Calculated properties

At the r²SCAN level, Cu3AgGa2Al2Te8 (C2, monoclinic) (ε_biax = +1.6% in the (001) plane, all other strains zero) shows an energy relative to the unstrained structure of 5.384 meV atom⁻¹ and a ⟨σ∥⟩ (tension positive) of 1.883 GPa.

At the r²SCAN level, ordered Sn0.4Ge0.6Se (Immm, orthorhombic) (biaxial ε∥ = +3%, (001) plane) shows an energy relative to the unstrained structure of 14.85 meV atom⁻¹ and a ⟨σ∥⟩ (tension positive) of 3.208 GPa.

According to SevenNet-l3i5 (machine-learned potential), MgHg5Te6 (P3m1, trigonal) (+0.5% [11-20] uniaxial strain) has an energy relative to the unstrained structure of 0.085 meV atom⁻¹ and a uniaxial stress σ (positive in tension) of 0.147 GPa.

According to PBEsol, Sc4NiPt3Cu4Sn4 (P-43m, cubic) (biaxial ε∥ = +3%, (001) plane) (remark: doubtful) has an energy relative to the unstrained structure of 3.081 meV atom⁻¹.

At the SevenNet-l3i5 (machine-learned potential) level, Ru3Ni3Ge2Si2 (Cm, monoclinic) (biaxial ε∥ = -0.5%, (010) plane) shows an energy relative to the unstrained structure of 0.274 meV atom⁻¹ and a ⟨σ∥⟩ (tension positive) of -0.628 GPa.

At the PBEsol level, Pb7SSe4Te2 (R-3m, rhombohedral) (-0.8% [11-20] uniaxial strain) shows an energy relative to the unstrained structure of 0.331 meV atom⁻¹ and a uniaxial stress σ (positive in tension) of -0.441 GPa.

At the r²SCAN level, tetragonal SrHfO3 (-0.75% [110] uniaxial strain) shows an energy relative to the unstrained structure of 0.741 meV atom⁻¹ and a uniaxial stress σ (positive in tension) of -2.157 GPa.

At the PBEsol level, Mo3RuIrPt (Amm2, orthorhombic) (-1.2% [001] uniaxial strain) (remark: doubtful) shows an energy relative to the unstrained structure of 2.626 meV atom⁻¹.

At the LDA level, Hg3ZnS2Te2 (P3m1, trigonal) (ε_biax = +2.4% in the (0001) plane, all other strains zero) shows an energy relative to the unstrained structure of 10.43 meV atom⁻¹ and a ⟨σ∥⟩ (tension positive) of 2.678 GPa.

At the r²SCAN level, TiVO4 (I4_1md, tetragonal) (+2% uniaxial deformation along [100], cell otherwise fixed) (remark: doubtful: the reference from which the result counts may be unsound) shows an energy relative to the unstrained structure of 4.093 meV atom⁻¹.

According to PET-OMAD-S (machine-learned potential), Ti2MoGe2Si4 (C222, orthorhombic) (biaxial ε∥ = -0.75%, (100) plane) has an energy relative to the unstrained structure of 1.901 meV atom⁻¹ and a ⟨σ∥⟩ (tension positive) of -2.838 GPa.

According to PBEsol, PbSnO3 (I4/mcm, tetragonal) (biaxial ε∥ = -1.5%, (001) plane) has an energy relative to the unstrained structure of 5.076 meV atom⁻¹ and a ⟨σ∥⟩ (tension positive) of -3.933 GPa.

At the PET-MAD-S 1.6 (machine-learned potential) level, PbSiGe6 (I-4, tetragonal) (biaxial ε∥ = -0.75%, (110) plane) shows an energy relative to the unstrained structure of 1.020 meV atom⁻¹ and a ⟨σ∥⟩ (tension positive) of -0.895 GPa.

At the PET-OMAD-S (machine-learned potential) level, Y3Ni2Ag3 (P-62m, hexagonal) (biaxial ε∥ = +2%, (0001) plane) shows an energy relative to the unstrained structure of 4.896 meV atom⁻¹ and a ⟨σ∥⟩ (tension positive) of 2.003 GPa.

At the PET-OMat-S (machine-learned potential) level, Cu2ZnGeS4 (Ama2, orthorhombic) (biaxial ε∥ = +1.5%, (100) plane) shows an energy relative to the unstrained structure of 1.992 meV atom⁻¹ and a ⟨σ∥⟩ (tension positive) of 1.115 GPa.

According to PET-OMAD-S (machine-learned potential), ZnS (P3m1, trigonal) (biaxial ε∥ = -2.4%, (11-20) plane) has an energy relative to the unstrained structure of 9.452 meV atom⁻¹ and a ⟨σ∥⟩ (tension positive) of -3.284 GPa.